First-principles data

Calculations on LaAlH₆ (No. 166) with PBEsol yield an average volume per atom of 9.3 A^3/atom.
With PBEsol, we obtain for cubic strontium hafnate an average volume per atom of 13.7 A^3/atom.